vdW-DF2 predicts that RhRuLaAs2 (I-4m2) has a formation enthalpy of -0.68 eV per atom.
CHGNet 0.3.0 (machine-learned potential) gives Ba2SrLa3Ca6 (I4mm) (+3% biaxial strain in the (110) plane, other dimensions held) a strain energy per atom of 8.041 meV atom⁻¹ and an average in-plane normal stress (+ tensile, − compressive) of 0.921 GPa.